When KMgAs (space group #129) (in the unit cell of KMgSb) is calculated with r2SCAN, the CBM effective mass is 0.16 mₑ.

When ordered Sn0.1Ge0.1Si0.8 (space group #160) (biaxially strained by +0.75% in the (0001) plane) is calculated with PBE, the relative change in the (0001) interplanar spacing is -0.297 %.

We ran PBE on Sn2HgSeTe2 (space group #164) (biaxially strained by -1.5% in the (0001) plane) and found that its theoretical E_gap is 0.00 eV.

When an atomically thin sheet of HfZrSnSe6 (biaxially strained in plane by +1.5%) is calculated with PBEsol, the ⟨dNN⟩ is 2.651 Å, the thickness t measured between outermost atomic centres is 3.349 Å, the shortest Se–X distance (X in the first shell) is 2.611 Å and the longest Se–X distance (X = first-shell neighbor) is 2.819 Å.

We ran PBE on Cs2TlAuBr6 (space group #225) and found that its theoretical density is 5.217 g/cm^3, its ⟨dNN⟩ is 3.000 Å, its unit-cell parameter a is 11.34 Å and its average Au-site bond length (6 nearest neighbors) is 2.717 Å.

We ran PBE+D3(BJ) on W4S7Se (space group P3m1) (+2.4% uniaxial strain along [1-100]) and found that its cell volume per atom is 18.0 Å^3/atom.

When CdZn5S5Se (space group #156) (biaxially strained by +1.6% in the (10-10) plane) is calculated with PET-OMat-S (machine-learned potential), the cell volume per atom is 22.1 Å^3/atom.

In the lab, W (Im-3m) shows a bulk modulus of 300 GPa (single crystal, from single-crystal elastic constants). We ran PBE on W and found that its incompressibility is 311 GPa.

When W4S5Se3 (space group Cm) (Cm order with 25% unlike pairs) is calculated with GFN1-xTB (tight binding), the cell volume per atom is 17.7 Å^3/atom.

We ran HSE06@PBE on Sr2AlBiO6 (space group Fm-3m) (at 6 GPa) and found that its theoretical E_gap is 2.32 eV.

When GeSi7 (space group R3m) is calculated with rSCAN (remark: doubtful: it includes the strain energy of another functional's geometry), the E_form is 0.01 eV/atom.

We ran r2SCAN on Al3B5As8 (space group #8) (biaxially strained by -1% in the (010) plane) and found that its longest Al–X distance (X = first-shell neighbor) is 2.456 Å and its relative change in the (010) interplanar spacing is 0.444 %.

When Ta2NbCN2 (space group #46) is calculated with AM05 (remark: doubtful: it includes the strain energy of another functional's geometry), the energy relative to the ordered Amm2 structure is -5.521 meV/atom.

When rhombohedral LaGaO3 (-0.75% uniaxial strain parallel to [0001]) is calculated with r²SCAN+D4 (remark: doubtful), the directionally averaged hole effective mass (harmonic mean) is 1.271 mₑ.

We ran LDA on ordered W0.5Mo0.5O3 (space group #90) (remark: without LO-TO splitting) and found that its highest phonon wavenumber at q = 0 (without LO–TO splitting) is 1063 cm^-1.

We ran LDA on GeSi2 (space group #8) (+1.5% uniaxial strain parallel to [001]) and found that its CBM effective mass is 0.28 mₑ.

We ran r2SCAN on BaSrZr2O6 (space group P4/mmm) (+3.6% biaxial strain in the (001) plane, other dimensions held) and found that its CBM effective mass is 0.55 mₑ.

When CuAlGeSe4 (space group I-4) is calculated with PBEsol, the directionally averaged hole effective mass (harmonic mean) is 0.279 mₑ.

We ran PET-MAD-S 1.6 (machine-learned potential) on WMo3Te8 (space group P-6m2) (remark: doubtful: it includes the strain energy of another functional's geometry) and found that its E_form is -0.24 eV/atom.

We ran PBEsol on TaW3Mo2 (space group #38) and found that its cell volume per atom is 15.8 Å^3/atom.

We ran PBE on Zn2As2O7 (space group #12) (external pressure of 3 GPa) and found that its directionally averaged hole effective mass (harmonic mean) is 1.745 mₑ.

When MoW2O9 (space group #65) (+1.5% uniaxial strain parallel to [001]) is calculated with PET-OMat-S (machine-learned potential), the energy difference ΔE with respect to the unstrained lattice is 5.346 meV/atom and the uniaxial normal stress (compression negative) is 7.229 GPa.

We ran PBEsol on an atomically thin sheet of WSeTe (biaxially strained in plane by +2.4%) (remark: doubtful) and found that its ionization potential (IP) is 5.41 eV.

When fluorite-type PtSn2 is calculated with PBE, the lowest optical phonon frequency at Γ (imaginary shown as negative) is 121.5 cm^-1.

We ran PET-MAD-S 1.6 (machine-learned potential) on Y2Sc5N7 (space group R-3m) and found that its elastic constant C44 is 149.3 GPa, its Poisson's ratio (Hill) is 0.170, its longitudinal sound velocity vl (polycrystalline) is 8.732 km s⁻¹, its speed of sound (shear waves, polycrystal) is 5.505 km s⁻¹ and its Debye characteristic temperature from elastic data is 783.1 K.

When ordered Sc0.75In0.25N (space group #65) (biaxially strained by -2.4% in the (001) plane) is calculated with PBE, the directionally averaged hole effective mass (harmonic mean) is 0.399 mₑ, the energy difference ΔE with respect to the unstrained lattice is 19.21 meV/atom and the average in-plane stress (tensile positive) is -10.95 GPa.

We ran PET-OMAD-S (machine-learned potential) on ordered Hf0.25Ti0.75O2 (space group #65) (-1% uniaxial strain parallel to [100]) and found that its cell volume per atom is 10.7 Å^3/atom.

When ZnSnO2 (space group #99) is calculated with LDA, the directionally averaged hole effective mass (harmonic mean) is 1.095 mₑ.

When Cd6S3SeTe2 (space group #156) is calculated with PET-OMAD-S (machine-learned potential), the E_form is -0.50 eV/atom.

We ran PET-OMat-S+D3(BJ) (machine-learned potential) on Mg2SnSiN4 (space group #82) (biaxially strained by +1.5% in the (001) plane) and found that its cell volume per atom is 12.3 Å^3/atom.

When TaNbCo3Cu3 (space group #187) is calculated with r2SCAN, the electronic DOS in a window of about ±0.2 eV centered on the Fermi energy is 0.773 states/eV per atom.

When In2GaBAs4 (space group I-4) (+1% biaxial strain in the (100) plane) is calculated with PET-OMat-S (machine-learned potential), the cell volume per atom is 23.6 Å^3/atom.